Calculated properties

## Rh2Mo3O12 (R-3, no. 148), (01-12) face, on: anion
r²SCAN+U results
adsorption energy of atomic hydrogen on a surface anion: -0.74 eV

## Hf10Ga3PbSnC6 (P3m1, no. 156)
DFT (r2SCAN) results
bulk modulus: 137 GPa

## zinc-blende BeTe
DFT (r2SCAN) results
V/N: 22.6 Å3/atom

## BaIn2SiSe2S4 (P31, no. 144)
evGW0 results
calculated bandgap energy: 3.59 eV

## Li2CaO2 (P-3m1, no. 164)
DFT (r2SCAN) results
EST(h⁺): 0.40 eV
depth of the hole polaron level: 1.34 eV

## NiCo3Ge6Te6 (R-3, no. 148)
DFT (r2SCAN) results
calculated bandgap energy: 0.00 eV

## NaAg3O4 (P21/c, no. 14)
DFT (r2SCAN) results
remark: the crystal is unstable
energy cost of O2 loss: 0.26 eV per molecule

## BaPtBi (P213, no. 198)
DFT (r2SCAN) results
V/N: 32.4 Å3/atom

## CdSiP2 (I-42d, no. 122)
r²SCAN+rVV10 results
ρ: 4.00 g cm⁻³
E_compound − E_competing phases: -121 meV atom⁻¹
energy of cohesion: 3.60 eV per atom
observed: density 3.97 g/cm³ (298 K, pycnometry)

## Ba2SrSiO5 (I4/mcm, no. 140)
hybrid DFT (HSE06) results
net spin moment: 0.00 μ_B/atom

## Lu2Mg3O6 (C2/m, no. 12)
PBE0 results
calculated bandgap energy: 6.50 eV

## Ta2CS (P63/mmc)
DFT (r2SCAN) results
net spin moment: 0.00 μ_B/atom